Calculated properties

CHCH2CH2C* → CCH2CH2C* + H* on Ru(0001) was studied in RPBE//rev-vdW-DF2, where its activation energy (E_a) relative to the adsorbed reactant state equals 0.12 eV.

BHF2* → BHF* + F* on Mo(111) was studied in RPBE//rev-vdW-DF2, where its activation energy (E_a) relative to the adsorbed reactant state equals 0.39 eV and its E_a,app (from the gas-phase reactant) equals -0.21 eV.